{"formula": "orthorhombic intermetallic TiNbPd14", "sg": "#65", "xc": "r²SCAN", "average distance from Nb to its 12 nearest neighbors [Å]": 2.741}
{"formula": "monoclinic intermetallic W3TaNb2Pt6", "sg": "#12", "xc": "r²SCAN", "average distance from Nb to its 12 nearest neighbors [Å]": 2.814, "average distance from Ta to its 12 nearest neighbors [Å]": 2.814}
{"formula": "orthorhombic ordered Ta0.5Nb0.5WCo3Ni3", "sg": "#44", "xc": "r²SCAN", "average distance from Nb to its 12 nearest neighbors [Å]": 2.557}
{"formula": "monoclinic intermetallic Zr2Ta2NbFe", "sg": "#12", "xc": "r²SCAN", "average distance from Nb to its 12 nearest neighbors [Å]": 2.941, "average distance from Ta to its 12 nearest neighbors [Å]": 2.941}